First-principles data

* BaRhO6I (space group P312), neutral Rh interstitial, 27-atom cell, from the pure elements: DFT-PBEsol ΔEf 2.9 eV
* tetragonal Pt2LaMg2 (space group P4/mmm), neutral antisite Pt on the La sublattice, 30-atom cell, from the pure elements: r²SCAN+D3(BJ)-ATM ΔEf 2.7 eV
* CdZn3O4 (space group Pm), neutral Zn vacancy (site 1 of 6), 32-atom cell, from the pure elements: r²SCAN+D3(BJ) (remark: doubtful: it includes the strain energy of another functional's geometry) ΔEf 6.3 eV
* Y2SSe2 (space group Cmcm), neutral S vacancy, 30-atom cell, from the pure elements: PET-OMat-S (machine-learned potential) ΔEf 4.2 eV
* cubic Pd3YSe4 (space group Pm-3n), neutral antisite Pd on the Se sublattice, 32-atom cell, from the pure elements: DFT-PBEsol ΔEf 2.2 eV
* Pb4SnSe4Te (space group Cm), neutral Sn interstitial, 30-atom cell, from the pure elements: DFT-r2SCAN ΔEf 2.7 eV
* rhombohedral BiInTl2Br6 (space group R3), neutral H interstitial, 30-atom cell, from the pure elements: WC (remark: doubtful: it includes the strain energy of another functional's geometry) ΔEf 1.3 eV
* SrAg3Se3 (space group R-3), neutral Sr interstitial, 28-atom cell, from the pure elements: DFT-PBEsol ΔEf -5.0 eV
* monoclinic Ag4YMg8 (space group C2/m), neutral vacant Mg site (14-fold site), 26-atom cell, from the pure elements: DFT-HSE06 (remark: doubtful: it includes the strain energy of another functional's geometry) ΔEf 1.1 eV
* tetragonal ordered Hf0.2Zr0.8C (space group I4/mmm), neutral vacant C site (next to 4 Hf and 2 Zr), 50-atom cell, from the pure elements: SOGGA (remark: doubtful: it includes the strain energy of another functional's geometry) ΔEf 1.1 eV
* trigonal NbTaC (space group P3m1), neutral vacant C site, 27-atom cell, from the pure elements: DFT-HSE06 (remark: doubtful: it includes the strain energy of another functional's geometry) ΔEf 3.4 eV
* hexagonal Co7V (space group P-6m2), neutral antisite vanadium on the Co sublattice (site 2 of 3), 24-atom cell, V-rich: DFT-r2SCAN (remark: doubtful) ΔEf 0.5 eV